Simulation summary

We ran rev-vdW-DF2 on the band of the O-H stretch of weakly hydrogen-bonded OH bonded to Si (mixed with the O-H stretch of hydrogen-bonded OH bonded to Si; one mode per cell) at the reacting site before the step O-H* + O-Si(nPr)Cl2* → (O)2Si(nPr)Cl* + HCl (earlier: Si(nPr)Cl3 binds at O-H and loses Cl as HCl) on a-SiO2 terminated by OH at an areal density of 4.1 nm⁻² (in-plane cell area of 1.5 nm²) (remark: one small patch, and a learned potential made the glass) and found that its mean bond distance of the stretching bonds is 0.976 Å.